Calculated properties

bare WC(0001), ending in W, reaction SiMe3(NMe2) → SiMe3* + NMe2* (SiMe3(NMe2) = (dimethylamino)trimethylsilane), 0.88 nm² cell
functional: rev-vdW-DF2//r²SCAN+rVV10
remark: not checked against measurements
reaction energy (from the separated reactants to the adsorbed products, with the surface annealed): -2.15 eV

hydroxylated rutile SnO2(110) with 4.7 terminal OH and 4.7 μ-OH per nm², reaction O-H* + O-Sn(NMe2)3* → (O)2Sn(NMe2)2* + HNMe2 (later ligand exchange; following O-H* + Sn(NMe2)4 → O-Sn(NMe2)3* + HNMe2; the grafted Sn is bonded to one O and one OH of the surface), 1.29 nm² cell
functional: r²SCAN+rVV10
remark: not checked against measurements; other bonds change too; sensitive to the slab's thickness
reaction energy (to the separated products): 0.79 eV
reaction energy (to the adsorbed products, before desorption): -0.17 eV
desorption energy of the gaseous product: 0.96 eV

OH-terminated amorphous SiO2 (4.1 OH nm⁻²), reaction OH* + BuSH → SBu* + H2O (BuSH = butanethiol), 1.45 nm² cell
functional: ωB97M-V//r²SCAN+rVV10 with a CCSD(T) cluster correction
remark: not checked against measurements; one patch of a glass that a learned potential made; the slab has a lower form
reaction energy (from the separated reactants to the adsorbed products): 0.15 eV
reaction energy (from the separated reactants to the separated products): 0.30 eV
desorption energy of the gaseous product: 0.15 eV

splitting of surface-bound C2H4 into 2 surface-bound CH2 fragments on silicon-terminated Mo5Si3(110)
functional: RPBE//rev-vdW-DF2
remark: not checked against measurements
reaction energy (each species adsorbed separately): 0.33 eV

clean (0001) surface of ruthenium, reaction [C5H5N]* + Ru(tmm)(CO)3 → [C5H5N]Ru(tmm)(CO)2* + CO (Ru(tmm)(CO)3 = tricarbonyl(trimethylenemethane)ruthenium) at a full inhibitor layer of pyridine (bound by pyridine → pyridine*; 2.5 per nm²), 1.57 nm² cell
functional: r²SCAN+rVV10
remark: not checked against measurements
reaction energy (from the separated reactants to the adsorbed products): 0.47 eV
reaction energy (from the separated reactants to the separated products): 0.63 eV

OH-terminated amorphous HfO2 (6.7 OH nm⁻²), reaction O-H* + AlMe2(OiPr) → O-AlMe(OiPr)* + CH4 (AlMe2(OiPr) = isopropoxodimethylaluminium), 1.19 nm² cell
functional: rev-vdW-DF2//r²SCAN+rVV10
remark: not checked against measurements; one patch of a glass that a learned potential made
reaction energy (from the separated reactants to the adsorbed products): -3.10 eV
reaction energy (from the separated reactants to the separated products): -2.88 eV
reaction energy (from the separated reactants to the separated products, with the surface annealed): -3.16 eV
desorption energy of the gaseous product: 0.22 eV

*BBB → *B2 + *B over Mo(321)
functional: RPBE//rev-vdW-DF2
remark: not checked against measurements
reaction energy (each species adsorbed separately): 0.56 eV

the reaction SiCl3I* → SiCl3* + I* on Ni/Si-terminated NiSi(111)
functional: r²SCAN+rVV10//rev-vdW-DF2
remark: not checked against measurements
reaction energy (each species adsorbed separately): -1.79 eV

Si(001)-(2×1):H surface, apart from the reacting sites, reaction SnCl4(g) → SnCl3* + Cl* (dissociative adsorption) at neighbouring atoms of two dimers in one row (bare Si and bare Si), 2.36 nm² cell
functional: rev-vdW-DF2//r²SCAN+rVV10
remark: not checked against measurements
reaction energy (from the separated reactants to the product): -3.41 eV

the reaction Mo(NH)F4* → MoNF4* + H* on Mo/N-terminated β-Mo2N(001)
functional: rev-vdW-DF2
remark: this method puts whole depositions too far uphill
reaction energy (each species adsorbed separately): 0.20 eV

PO* dissociation to O* and P* on the Al/Sc-terminated Al3Sc(111) surface
functional: optB88-vdW//rev-vdW-DF2
remark: not checked against measurements
reaction energy (each species adsorbed separately): -2.11 eV

Si(001)-(2×1):Cl surface, apart from the reacting sites, reaction GeCl2(g) → GeCl2* (addition to dangling bonds; the Ge atom bridges the two sites) at the two atoms of one dimer (bare Ge and bare Ge), 2.36 nm² cell
functional: rev-vdW-DF2//r²SCAN+rVV10
remark: not checked against measurements
reaction energy (from the separated reactants to the product): -0.79 eV

*ZnF2 → *ZnF + *F over Rh(111)
functional: r²SCAN+rVV10//rev-vdW-DF2
remark: this method puts whole depositions too far uphill; the slab's lower magnetic state isn't used
reaction energy (each species adsorbed separately): -0.06 eV

loss of one F atom from adsorbed SiCl2F to the surface, forming SiCl2* and F*, on Si-terminated TiSi2 (C54) (111)
functional: rev-vdW-DF2
remark: not checked against measurements
reaction energy (each species adsorbed separately): 0.32 eV

reaction SiH4* → SiH3* + H* on Si-terminated tetragonal MoSi2(112) precovered with 4.0 N(CH3)2 per nm², 1.24 nm² cell
functional: rev-vdW-DF2
remark: not checked against measurements; an adsorbed state may be short-lived
reaction energy (each species adsorbed separately): -0.41 eV

a-MoO3 with 4.1 OH/nm² (Mo native oxide model), reaction Hf(NMe2)4 → Hf(NMe2)3* + NMe2* (Hf(NMe2)4 = tetrakis(dimethylamido)hafnium) at a full inhibitor layer of (dimethylamino)trimethylsilane (bound by SiMe3(NMe2) + H* → SiC3H9* + C2H7N; 2.7 per nm²), 1.46 nm² cell
functional: optB88-vdW//r²SCAN+rVV10
remark: not checked against measurements; a surface atom is drawn up, over an unknown barrier; one patch of a glass that a learned potential made
reaction energy (from the separated reactants to the adsorbed products): -0.78 eV